Computed values

When a single W impurity in porous organosilicate glass (SiCOH) with methyl groups numbering two-thirds of the Si atoms (defect charge 0, energetically preferred site of each cell, arithmetic mean over cells) is calculated with r2SCAN (remark: this method missed its lab check; the glass is a bond-switching model), the distance from W to its nearest atom is 1.69 Å.